LaHf3N4 (R-3m)
functional: DFT-r2SCAN
mass density: 11.73 g/cm³
energy relative to the most stable decomposition products: 21 meV atom⁻¹
atomisation energy per atom: 7.11 eV atom⁻¹
N(EF): 0.25 per eV per atom

Ti6Zn5In (Immm, orthorhombic)
functional: DFT-r2SCAN
remark: the magnetic order is undecided
total magnetic moment per atom: 0.49 Bohr magnetons per atom

RbNaTa2O6 (Amm2, orthorhombic)
functional: DFT-HSE06
calculated direct band gap: 3.86 eV

ScTi2N2 (R-3m, rhombohedral), (01-15) face
functional: DFT-r2SCAN
E_surf: 1.64 J m-2

CaMn4Al8 (I4/mmm, tetragonal)
functional: DFT-r2SCAN
mass density: 3.81 g/cm³
energy relative to the most stable decomposition products: 17 meV atom⁻¹
atomisation energy per atom: 3.66 eV atom⁻¹
N(EF): 0.44 per eV per atom

Y2NiAlGe5 (Amm2, orthorhombic)
functional: DFT-r2SCAN
spread of the SC gap Δ(k) over the FS (r2SCAN, incl. any SOC correction): 76 %
λL (clean limit): 60 nm
clean-limit coherence length (r2SCAN, with any SOC correction): 185 nm
λep⟨(ħω)²⟩ in r²SCAN, including any correction for spin–orbit coupling: 175 meV²
logarithmic average phonon frequency ω_log in r2SCAN, including any spin-orbit correction: 13.9 meV

alpha-lithium gallium oxide
functional: DFT-HSE06
calculated VBM–CBM gap: 5.95 eV
observed: LiGaO2 (orthorhombic, Pna21): band gap 5.6 eV

CaLa2CoO6 (P21/c), temperature: 300
functional: Boltzmann equation in PET-OMat, on a structure that the potential relaxed and DFT didn't
average phonon linewidth-to-frequency ratio at 300 K from the Boltzmann transport equation with a machine-learned interatomic potential: 2.99 %
MLIP-BTE fraction of phonon thermal conductivity arising from intermode tunneling at 300 K: 15.58 %
relative contribution of four-phonon processes to the scattering of heat-carrying modes at 300 K, from the Boltzmann transport equation with a machine-learned potential: 5.4 %
cutoff MFP giving half of the total lattice thermal conductivity at 300 K by the BTE with a machine-learned force field: 21.8 nm

Sc3GaO (Pm-3m, cubic)
functional: DFT-r2SCAN
300 K resistivity of 8-nm-wide square nanowires from r2SCAN, corrected for spin-orbit interaction where applicable: 49.3 μΩ-cm
electron transport relaxation time τtr at 300 K (Drude model, r2SCAN, incl. any SOC correction): 11.3 fs
r2SCAN Ziman electron-phonon resistivity at 77 K, SOC-corrected where applicable: 3.46 μΩ-cm
bare plasma frequency from the r2SCAN functional, after any correction for spin-orbit effects: 3.64 eV
relative temperature coefficient of the electron-phonon resistivity, d(ln ρ)/dT, at 300 K: 0.396 % per K
r2SCAN electrical resistivity anisotropy ratio (max/min, including any SOC correction): 1.00

Pb3Sb8 (R-3m, rhombohedral)
functional: DFT (LDA)
E_f: 0.01 eV atom⁻¹

As2SO6 (P2_12_12, orthorhombic)
functional: r2SCAN+rVV10
mass density: 3.68 g/cm³
energy relative to the most stable decomposition products: -28 meV atom⁻¹
atomisation energy per atom: 4.25 eV atom⁻¹

Cr3N2 (R-3c, rhombohedral), (01-15) face
functional: DFT-r2SCAN
E_surf: 1.82 J m-2